Computed values

r²SCAN on PBEsol geometries predicts that randomly distributed Cl_Cu substitutional defects in copper [Fm3̄m] (12.0 for every 100 atomic sites of the perfect crystal) (remark: the lattice partly rebuilt itself on relaxing; a cell changed shape, which a film might not allow) has an approximate Cu share of the projected DOS at the Fermi level of 94 % and an approximate Cl share of the projected DOS at the Fermi level of 6 %.